formula & symmetry & system & theory & result \\
\hline
kesterite CZTS & - & under uniaxial strain of +3% in the [001] direction & DFT (PBEsol) & strain energy per atom 2.937 meV/atom; uniaxial stress (+ tensile, − compressive) 1.671 GPa \\
zirconium germanate & Cmmm, No. 65 & (010) in-plane biaxial strain of -1.5% & DFT (PBEsol) & strain energy per atom 10.77 meV/atom; mean in-plane stress (negative in compression) -10.55 GPa \\
C54 titanium digermanide & - & (100) in-plane biaxial strain of -1% & PET-OMat-S (machine-learned potential) & strain energy per atom 2.963 meV/atom; mean in-plane stress (negative in compression) -2.954 GPa \\
KGaSnS4 & I-4, No. 82 & (001) in-plane biaxial strain of +1.5% & TM & strain energy per atom 1.531 meV/atom; mean in-plane stress (negative in compression) 0.683 GPa \\